Computed values

r²SCAN + spin-orbit coupling gives n-type conduction in alpha-SrCN₂ a Seebeck coefficient at 600 K (doping 1e+18 per cm³) of -533 μV/K, a Seebeck coefficient at 600 K (doping 1e+19 per cm³) of -336 μV/K, a Seebeck coefficient at 600 K (doping 1e+20 per cm³) of -153 μV/K and a Seebeck coefficient at 600 K (doping 1e+21 per cm³) of -40 μV/K.
r²SCAN + spin-orbit coupling predicts that holes in LaY3(BO3)4 in R32 has a Seebeck coefficient at 600 K (doping 1e+18 per cm³) of 697 μV/K, a Seebeck coefficient at 600 K (doping 1e+19 per cm³) of 499 μV/K, a Seebeck coefficient at 600 K (doping 1e+20 per cm³) of 306 μV/K and a Seebeck coefficient at 600 K (doping 1e+21 per cm³) of 141 μV/K.
HSE06 + spin-orbit coupling gives hole transport in orthorhombic Ba₂SrBi₂ in Cmc2₁ a Seebeck coefficient at 600 K (doping 1e+18 per cm³) of 546 μV/K, a Seebeck coefficient at 600 K (doping 1e+19 per cm³) of 350 μV/K, a Seebeck coefficient at 600 K (doping 1e+20 per cm³) of 168 μV/K and a Seebeck coefficient at 600 K (doping 1e+21 per cm³) of 57 μV/K.
r²SCAN + spin-orbit coupling predicts that holes in LiOH·H2O in C2/m has a Seebeck coefficient at 600 K (doping 1e+18 per cm³) of 848 μV/K, a Seebeck coefficient at 600 K (doping 1e+19 per cm³) of 650 μV/K, a Seebeck coefficient at 600 K (doping 1e+20 per cm³) of 452 μV/K and a Seebeck coefficient at 600 K (doping 1e+21 per cm³) of 256 μV/K.
HSE gives n-type conduction in rhombohedral Tm₂S₃ in R3̄c a Seebeck coefficient at 600 K (doping 1e+18 per cm³) of -751 μV/K, a Seebeck coefficient at 600 K (doping 1e+19 per cm³) of -552 μV/K, a Seebeck coefficient at 600 K (doping 1e+20 per cm³) of -354 μV/K and a Seebeck coefficient at 600 K (doping 1e+21 per cm³) of -158 μV/K.
HSE06 + spin-orbit coupling predicts that hole transport in majindeite (Mg₂Mo₃O₈) (remark: The holes are so heavy that they may hop rather than move in bands, which the calculation assumes) has a Seebeck coefficient at 600 K (doping 1e+18 per cm³) of 868 μV/K, a Seebeck coefficient at 600 K (doping 1e+19 per cm³) of 669 μV/K, a Seebeck coefficient at 600 K (doping 1e+20 per cm³) of 471 μV/K and a Seebeck coefficient at 600 K (doping 1e+21 per cm³) of 270 μV/K.
HSE06 + spin-orbit coupling predicts that hole transport in CuAu-ordered In₀.₅Ga₀.₅P has a Seebeck coefficient at 600 K (doping 1e+18 per cm³) of 586 μV/K, a Seebeck coefficient at 600 K (doping 1e+19 per cm³) of 390 μV/K, a Seebeck coefficient at 600 K (doping 1e+20 per cm³) of 212 μV/K and a Seebeck coefficient at 600 K (doping 1e+21 per cm³) of 83 μV/K.
r²SCAN + spin-orbit coupling gives hole transport in tetragonal ordered CdGe₀.₅Si₀.₅As₂ in I4̄ (remark: The undoped crystal's own electrons and holes change the coefficient by 10 μV/K or more up to 10¹⁸ per cm³ at 900 K, and the second set's often at heavier doping and lower temperature too. Those values hang on the gap, and on giving electrons and holes the same relaxation time. r2SCAN usually makes a gap too narrow. HSE06 gives these bands a gap of 1.01 eV) a Seebeck coefficient at 600 K (doping 1e+18 per cm³) of 528 μV/K, a Seebeck coefficient at 600 K (doping 1e+19 per cm³) of 341 μV/K, a Seebeck coefficient at 600 K (doping 1e+20 per cm³) of 189 μV/K and a Seebeck coefficient at 600 K (doping 1e+21 per cm³) of 85 μV/K.
r²SCAN + spin-orbit coupling predicts that hole transport in orthorhombic SiP in Cmc2₁ has a Seebeck coefficient at 600 K (doping 1e+18 per cm³) of 637 μV/K, a Seebeck coefficient at 600 K (doping 1e+19 per cm³) of 439 μV/K, a Seebeck coefficient at 600 K (doping 1e+20 per cm³) of 246 μV/K and a Seebeck coefficient at 600 K (doping 1e+21 per cm³) of 85 μV/K.
HSE06 + spin-orbit coupling gives hole transport in triclinic TeSe₃O in P1 a Seebeck coefficient at 600 K (doping 1e+18 per cm³) of 702 μV/K, a Seebeck coefficient at 600 K (doping 1e+19 per cm³) of 504 μV/K, a Seebeck coefficient at 600 K (doping 1e+20 per cm³) of 308 μV/K and a Seebeck coefficient at 600 K (doping 1e+21 per cm³) of 121 μV/K.
HSE06 + spin-orbit coupling gives n-type conduction in monoclinic BaSr₅Te₆ in C2/m a Seebeck coefficient at 600 K (doping 1e+18 per cm³) of -569 μV/K, a Seebeck coefficient at 600 K (doping 1e+19 per cm³) of -371 μV/K, a Seebeck coefficient at 600 K (doping 1e+20 per cm³) of -183 μV/K and a Seebeck coefficient at 600 K (doping 1e+21 per cm³) of -50 μV/K.
HSE06 + spin-orbit coupling gives n-type conduction in titanite-type CaAlTaO₅ a Seebeck coefficient at 600 K (doping 1e+18 per cm³) of -706 μV/K, a Seebeck coefficient at 600 K (doping 1e+19 per cm³) of -509 μV/K, a Seebeck coefficient at 600 K (doping 1e+20 per cm³) of -316 μV/K and a Seebeck coefficient at 600 K (doping 1e+21 per cm³) of -149 μV/K.